First-principles data

Crystal; Symmetry; System; Theory; Remark; Result
beta-Si3N4; P63/m; Si-site Sb (SbSi), spin-polarized, total moment 0 μB at charge state +1 and 1 μB at charge state 0; HISS; "one charge is never the lowest (negative U); such values missed their lab check"; "spectral width of the emission at T = 0 K (e⁻ capture, initial q = +1) 0.55 eV; 0 K emission peak width (FWHM) for capture of a VBM hole by the 0 charge state 0.63 eV"
HfO2; Pca21; O-site F (FO), 3-fold Hf-coordinated O site, mean distance 2.10 Å, total magnetic moment 1 μB for q = 0 and 0 μB for q = -1, metastable configuration for q = 0; hybrid DFT (HSE06); "one charge is never the lowest (negative U); such values missed their lab check"; 0 K emission peak width (FWHM) for capture of a VBM hole by the -1 charge state 0.48 eV
diamond cubic Si; Fd-3m; substitutional Se (SeSi), spin-polarized, total moment 0 μB at charge state +2 and 1 μB at charge state +1; hybrid DFT (HSE06); such values missed their lab check; "spectral width of the emission at T = 0 K (e⁻ capture, initial q = +2) 0.08 eV; 0 K emission peak width (FWHM) for capture of a VBM hole by the +1 charge state 0.08 eV"